Computed values

Calculations on the aqueous conversion of [Sc(C6H6O7)(H2O)4]⁺ (distorted pentagonal bipyramidal, singlet, ligand bound by 1 alcohol OH and 2 carboxyl O, protonated at carboxyl O and coordinated alcohol O) to [Sc(C6H6O7)(H2O)5]⁺ (capped trigonal prismatic, singlet, ligand bound by 2 carboxyl O, protonated at alcohol O and carboxyl O) (balanced by liquid water; ligand, in any protonation state: citrate) with LC-ωPBE-D3(BJ)/SMD//B3LYP-D4 with no outer waters (remark: not checked against measurements) yield a standard Gibbs free energy change at 25 °C of 31.3 kJ/mol.
Calculations on Y-site Cu (CuY) in cubic Y2O3 (space group Ia-3, cubic) (charge +1, spin 1/2, on the Y site with 6 O at a mean 2.28 Å, about C1 symmetry, nucleus: O with 3 Y at 2.27 to 2.37 Å, with the most spin) with HSE06 yield a principal component of A(¹⁷O) with the smallest absolute value of 79.9 MHz, an oxygen-17 hyperfine interaction tensor eigenvalue with the middle absolute value of 81.4 MHz, a ¹⁷O HFC principal value A_ii (greatest in magnitude) of -292 MHz and a core correction A_1c to the ¹⁷O Fermi-contact hyperfine coupling of 106 MHz.
Calculations on interstitial H near the interface of SiO2 on relaxed Si0.75Ge0.25(001) (Si0.75Ge0.25, 0.2 Å from interface 1, bonding to Si: 2 at charge +1, 1 at charge -1) with HISS (remark: one site in one model; its depth differs with its charge; the same calculation in HSE06 missed its lab check) yield an effective electron correlation energy, U_eff, of the defect in charge state 0 of -0.29 eV.
Calculations on the gas-phase ligand exchange TiHCpCl2 + BH3 → TiH2CpCl + BH2Cl with r2SCAN-D4//ωB97X-D3(BJ) (remark: not checked against measurements) yield a reaction enthalpy ΔH_r (298 K) of 99.0 kJ/mol.
With r2SCAN ΔSCF, we obtain for a metal with a share of the trapped electrons at an O vacancy (charge 0) in amorphous indium gallium zinc oxide with an atomic ratio of In:Ga:Zn = 3:1:1 (remark: not checked against measurements; a learned potential made the glass; some sites may ionize in a larger cell; some sites aren't minima in HSE06; some sites include a lasting rearrangement of the glass) a mean In 3d core-level binding-energy shift over 39 In sites (relative to the In mean in the defect-free film) of -0.24 eV, a lowest In 3d binding energy shift among 39 In sites with respect to the In average in the defect-free film of -0.79 eV, a highest In 3d core-level shift among 39 In sites, relative to the mean In 3d binding energy of the defect-free film of 0.19 eV, a 1σ width of the In 3d core-level shift (CLS) distribution for the 39 sites where that species is In of 0.24 eV, an average In 3d chemical shift for indium bonded to 3 O (6 sites, relative to the mean indium binding energy in the defect-free film) of -0.13 eV and an average In 3d chemical shift for indium bonded to 4 O (24 sites, relative to the mean indium binding energy in the defect-free film) of -0.25 eV.
Calculations on the reaction Ga* + DME(g) → Ga(DME)* (DME = 1,2-dimethoxyethane) at a top Ga atom (originally bonded to 5 F) on fivefold site of GaF3(01-12) (periodic surface cell, 2.01 nm² in area) with rev-vdW-DF2//r2SCAN+rVV10 (remark: not checked against measurements) yield a reaction energy of ligand uptake of -1.62 eV.
Calculations on an O atom (bonded to 3 Ga; 2.91 Å from the defect) at an O vacancy holding one H (charge -1; as H on metal; the missing O was bonded to 1 In and 2 Ga; nearest metals Ga at 1.3 Å, Ga at 1.8 Å, In at 2.4 Å, Ga at 3.1 Å and Ga at 3.6 Å) in amorphous oxide of In and Ga in the atomic ratio 1:5 with HSE06 on r2SCAN geometries (remark: such values missed their lab check; a learned potential made the glass; the structure isn't a minimum in HSE06; it may ionize in a larger cell; metals trap two of the electrons, and in HSE06 such forms are almost never as stable as charge +1) yield a NQCC C_Q for ¹⁷O of 5.85 MHz.
With DD-PBE0 on HSE06 geometries, we obtain for Hf-site Cr (CrHf) in ZrHfO4 (space group Pc, monoclinic) (spin-1/2 center of approximate C1 symmetry in the +1 charge state, polar o-phase, Hf and Zr ordered on alternate (001) planes) (remark: may be spin-contaminated) a N↑ − N↓ summed over all Cr atoms of 1.17 electrons, a N↑ − N↓ summed over all Hf atoms of 0.01 electrons, a N↑ − N↓ summed over all O atoms of -0.19 electrons and a N↑ − N↓ summed over all Zr atoms of 0.01 electrons.
With transition-state theory on PBE0-D3(BJ) on r2SCAN+rVV10 geometries, we obtain for one NH3 molecule in a-TiSi2O6 (remark: not checked against measurements; a learned potential made the glass; uncertain by an order of magnitude or more; a real film may be far more permeable; in some cells one of the path's saddles is unconfirmed, so the barrier may be too low, or a lower path may be missing, or counted from a lower form of the glass) a log10 P (P in mol m⁻¹ s⁻¹ Pa⁻¹, dilute gas, 200 °C, median of 5 cells) of -20.6, a log10 P (P in mol m⁻¹ s⁻¹ Pa⁻¹, dilute gas, 400 °C, median of 5 cells) of -19.1 and a log10 P (P in mol m⁻¹ s⁻¹ Pa⁻¹, dilute gas, 900 °C, median of 5 cells) of -17.6.
Calculations on the reaction O-Ti(OtBu)3* + H2O → O-Ti(OH)(OtBu)2* + tBuOH (co-reactant's ligand exchange; following O-H* + Ti(OtBu)4 → O-Ti(OtBu)3* + tBuOH; the grafted Ti is bonded to one O and one OH of the surface) on hydroxylated anatase TiO2(001) (4.7 terminal OH nm⁻²) (slab model with a 1.28 nm² lateral cell) with r2SCAN+rVV10 yield a q_B(reacting Ti, TS) of 2.31 e.
With DD-r2SCAN, we obtain for La-site Sn (SnLa) in hexagonal La2O3 (space group P-3m1, trigonal) (total magnetic moment 1 μB for q = -2 and 0 μB for q = -3) (remark: one charge is never the lowest (negative U); the same atoms are lower as another defect; such values missed their lab check) a vertical emission energy for radiative electron capture at charge state -2 of 0.25 eV and an E_abs for electron photoemission to the conduction band from q = -3 (vertical) of 2.21 eV.
Calculations on an In atom (bonded to 5 O at 2.06 to 2.18 Å) in amorphous oxide of In and Ga in the atomic ratio 3:1 (defect-free, melt-quenched sample 8) with HSE06 on r2SCAN geometries (remark: such values missed their lab check, which had only other elements; a learned potential made the glass) yield a ¹¹⁵In nuclear quadrupole coupling constant (C_Q) of 275 MHz.
Calculations on the band of the Si-H stretch of SiH2 bonded to two O (the higher in wavenumber of 2 such; one mode per cell) at the reacting site after the step O-H* + O-SiH2(NHtBu)* → (O)2SiH2* + tBuNH2 (earlier: SiH2(NHtBu)2 binds at O-H and loses NHtBu as tBuNH2) on amorphous InGaZnO4 with 6.9 OH per nm² (1.2 nm² cell) with rev-vdW-DF2 (remark: not checked against measurements; one small patch, and a learned potential made the glass; the product may have lower forms) yield an out-of-plane IR intensity per cell of 96 km/mol.
Calculations on a complex of Si-site vanadium and Si-site Ge in 4H-SiC (4H polytype, charge 0, spin 1/2, on the hexagonal site of Si and the quasi-cubic site of Si, about Cs symmetry, nucleus: Si with 4 C at 1.86 to 1.90 Å, 3.15 Å from the atom with the most spin, mean of 2 alike) with r2SCAN on HSE06 geometries (remark: the isotropic part lacks core polarization) yield an isotropic HFCC of ²⁹Si of -31.2 MHz and a b(²⁹Si) (A∥ = a + 2b) of -1.75 MHz.
With r2SCAN, we obtain for an O atom (bonded to 1 In and 2 Ga; 2.93 Å from the defect) at an O vacancy (charge 0; the missing O was bonded to 2 Ga and 1 Zn; nearest metals Ga at 1.5 Å, Ga at 1.5 Å, Zn at 2.0 Å, Ga at 2.9 Å and Zn at 3.5 Å) in amorphous In-Ga-Zn oxide (In:Ga:Zn = 1:3:2) (remark: not checked against measurements; a learned potential made the glass; with the core hole its sign may differ) an initial-state contribution to the O 1s binding energy shift from the average over O atoms in the defect-free film of -0.19 eV and an initial-state O 1s core-level binding energy shift relative to the same atom in the defect-free structure of 0.09 eV.
With RPBE + defect scattering theory, we obtain for the vacancy–O complex (V(Al)–O(i)) in Al3Pd2 (space group P-3m1, trigonal) (vacancy at the 1a Wyckoff position of Al) (remark: not checked against measurements; only metastable, as the same atoms are lower as a pair) a direction-averaged residual resistivity per atomic percent in the dilute limit of 31.8 μΩ cm per at.%.
With ωB97M-V//ωB97X-D3(BJ), we obtain for the gas-phase dissociative electron attachment e⁻ + Cu(acac)(py) → Cu(py)⁻ (as loosely held pieces) + acac (acac: acetylacetonato, py: pyridine) (remark: not checked against measurements) a 0 K thermochemical limit for the reaction of 3.28 eV.
Calculations on chemical (antisite) disorder in VSi2 (space group P6_222, hexagonal) (S = 0.76, where S = 1 is full order and S = 0 a random alloy, magnetic moments started ferromagnetic) with PBEsol yield an rms displacement u_rms of atoms from their lattice sites of 0.20 angstrom and a maximum principal strain relative to the perfect crystal at equal volume, in any cell, ±2 percentage points of 1.1 %.
With HSEsol, we obtain for Ge-site Sc (ScGe) in rutile GeO2 (lowest-energy configuration for each charge state) (remark: the supercell may bias an open shell's anisotropy; not checked against measurements) a formation energy sensitivity to equibiaxial tensile strain in the (001) plane for the defect with charge 0, ∂E_form/∂ε of -166 meV/% and a strain coefficient of the formation energy for uniaxial stress along [100], tension positive, charge state q = 0 of -43 meV/%.
With DD-RSH-CAM, we obtain for a sodium-on-scandium substitution in bixbyite Sc2O3 (at the 8a Wyckoff position with 6 O nearest neighbours, average distance 2.12 Å) (remark: a charge may not be stable) a spectral width of the emission at T = 300 K (e⁻ capture, initial q = -1) of 0.78 eV.
With harmonic transition-state theory on rev-vdW-DF2, we obtain for the reaction Cu(iPr-amd)* → Cu* + iPr-amd* on Al/Cu-terminated θ-CuAl2(101) (iPr-amd: N,N'-diisopropylacetamidinate) (remark: this method missed its lab check on barriers; the saddle has no imaginary mode on a rigid slab) a log10 of the forward rate constant in s⁻¹ at 200 °C of 7.9, a log10 of the forward rate constant in s⁻¹ at 300 °C of 8.7, a log10 of the forward rate constant in s⁻¹ at 400 °C of 9.3, a log10 of the reverse rate constant in s⁻¹ at 300 °C, per site at unit coverages of 7.4 and a log10 of the reactive uptake coefficient per gas-surface collision at T = 300 °C of 0.0.
With ωB97M-V/SMD//B3LYP-D4, we obtain for the second intermediate in the aqueous oxidation of the Ge-Si bond of Ge(OH)2F-SiH3 (a cluster model of SiGe) by peracetic acid (3 further explicit waters, etchant at 1 mol/L, multistep oxidation; at this point: with the bond whole) a Wiberg bond order (WBO) of the germanium–silicon bond to the leaving group of 0.74, a q_IAO(central Ge) of 1.27 e and an IAO charge on the leaving Si of 0.62 e.
Calculations on the bimolecular surface reaction of Al(CH3)3 and MoF5 adsorbates to Al(CH3)3F and MoF4 adsorbates on the (110) face of molybdenum with optB88-vdW//rev-vdW-DF2 (remark: this method puts whole depositions too far uphill) yield a ΔE of reaction with adsorbates at infinite separation of -0.54 eV.
Calculations on a C atom (in a molecule with no bond to the surface; bonded to O and Co; one of 2 alike) of intact adsorbed CoCp(CO)2 on hydroxylated α-Al2O3(0001), with 15.3 bridging OH per nm² (coverage 0.73 per nm²) with HSE06 ΔSCF on r2SCAN+rVV10 geometries (remark: its lab check passed, but had no case like this; less sure, as electrons probably drifted into a level that the hole pulls down) yield a C 1s BE (vs. E_vac of the adsorbate-free surface, one-point calibration to experiment) of 292.51 eV.
With r2SCAN ΔSCF on r2SCAN+rVV10 geometries, we obtain for a C atom (in C4H10AlO; bonded to 3 H and Al) of the adsorbed product of the step O-H* + AlMe2(OiPr) → O-AlMe(OiPr)* + CH4 on hydroxylated wurtzite ZnO(0001), with 5.6 bridging OH per nm² (coverage 0.92 per nm²) (remark: its lab check passed, but had no case like this; the slab has an unscreened polarization field; the slab's own field lowers the top's lines by roughly 0.2 eV against the substrate's; the product may have lower forms) a C 1s BE (vs. E_vac of the adsorbate-free surface, one-point calibration to experiment) of 286.68 eV.
Calculations on Hf on Al's site next to Ti on Al's site in wurtzite AlN (space group P63mc) (in its lowest form at each charge) with r2SCAN (remark: not checked against measurements) yield a trace of the relaxation volume tensor for q = +1, E_F at the VBM of 12.0 Å3, a trace of the relaxation volume tensor for q = +1, E_F at the CBM of 18.8 Å3, a formation energy shift per percent of tensile biaxial (001) strain, q = +1, at E_F = E_V of -262 meV/%, a strain derivative of the defect formation energy for uniaxial stress along [100] (tensile strain positive), charge state +1, E_F at the VBM, minimum over defect orientations of -107 meV/% and a formation energy change per unit tensile strain under [100] uniaxial stress, highest value over orientations, q = +1, E_F at the valence band maximum of -87 meV/%.
Calculations on the reactant complex of the gas-phase oxidative addition Ir(acac)(CO) + GeH4 → IrH(GeH3)(acac)(CO) (singlet; acac: acetylacetonate) with ωB97X-D3(BJ) yield an entropy relative to the separated reactants at 298 K and 1 bar of -115.0 J/(mol K) and a net Hirshfeld charge on the first reactant moiety of 0.05 e.
With B3LYP-D4/C-PCM, we obtain for the GaAs model cluster Ga(OH)2(H2O)-AsH2 at the third transition state of its gallium–arsenic bond cleavage by HF in aqueous medium (4 further explicit waters, etchant at 1 mol/L, a path on which the metal first binds the new group; at this point: Ga-As breaks) a gallium–arsenic separation along the bond to the leaving group of 3.297 angstrom and an imaginary frequency magnitude of 32 cm^-1.
With RPBE + dilute-defect thermodynamics with r2SCAN vibrations, we obtain for Ta_Al antisite paired with an Al interstitial in TaAl3 (space group I4/mmm, tetragonal) (lowest-energy configuration found, D0_22 structure) (remark: not checked against measurements) a log10 c_eq (per lattice site) at 400 °C, stoichiometric composition of -34.0, a log10 of the equilibrium defect concentration per lattice site at 400 °C with 0.2 at.% excess Al of -39.5 and a log10 of the equilibrium defect concentration per lattice site at 400 °C with 0.2 at.% excess Ta of -29.8.
With HSE06 ΔSCF on r2SCAN geometries, we obtain for an O atom (neighbours In at 2.01 Å (which has 5 O), In at 2.05 Å (6 O), In at 2.24 Å (5 O); 3.49 Å from the defect) at an O vacancy holding one H (charge -1; as H on metal; the missing O was bonded to 3 In; nearest metals In at 2.0 Å, In at 2.1 Å, In at 2.3 Å, In at 3.1 Å and In at 3.3 Å) in amorphous indium gallium zinc oxide with an atomic ratio of In:Ga:Zn = 4:1:1 (remark: not checked against measurements; a learned potential made the glass; metals trap two of the electrons, and in HSE06 such forms are almost never as stable as charge +1; includes a lasting rearrangement of the glass; without the cell's charged background, about 0.2 eV higher per unit of positive charge) a ΔBE(O 1s) relative to the O mean in the defect-free film of -0.99 eV.
With optB86b-vdW on r2SCAN geometries, we obtain for Ca dissolved in HfB2 (space group P6/mmm, hexagonal) (Δμ_i ≤ 0 and vacancy E_f ≥ 0 as the only bounds on the rich limits, no limits from other compounds) (remark: the same calculation in r2SCAN missed its lab check; may not be converged with the cell's size; this route is in doubt) an equilibrium activation energy Q for diffusion via Hf vacancies in the Hf-rich limit, measured from its lowest-energy site of 11.26 eV and an equilibrium activation energy for diffusion by the Hf vacancy mechanism, relative to its most stable site (B-rich limit) of 8.14 eV.
Calculations on the prereactive complex in the gas-phase abstraction reaction of Zn(C2H5)2 with NH2 forming Zn(CH3CH)(C2H5) and NH3 (calculated as a doublet) with PW6B95-D3(BJ)//ωB97X-D3(BJ) (remark: not checked against measurements) yield a relative enthalpy at 298 K (vs. separated reactants) of -96.3 kJ/mol.